Simulation summary

At the r2SCAN+D3(BJ)-ATM level, 6H-zinc sulphide shows a calculated minimum direct energy gap of 2.589 eV. Measurements on ZnS (P63mc) find a band gap of 3.84 eV (6H).

According to GGA-PBEsol, CuPt-ordered InAs0.5Sb0.5 ((10-10) biaxial strain, ε = +1%) has an energy relative to the unstrained structure of 1.616 meV per atom and a half-trace of the in-plane stress tensor (compression negative) of 0.846 GPa.